## a free-standing (001) film of 6 cation layers cut from polar orthorhombic (Pca21) HfO2, polar axis c, with 2 × (O replaced by 2 F) on each face per 26 Å² cell, faces named by its polarization as cut
one-shot HSE06 on r2SCAN+rVV10 orbitals and geometries results
remark: not checked against measurements; the film left that phase as it relaxed, and what it became depends on the search; the k-mesh can miss a band edge
IP of the P+ surface: 8.49 eV
ionisation energy I of the surface with negative bound charge: 8.49 eV
E_vac − E_CBM at the positive polar face: 2.57 eV
electron affinity (negative polarization face): 2.57 eV
calculated bandgap (counting any surface states): 5.91 eV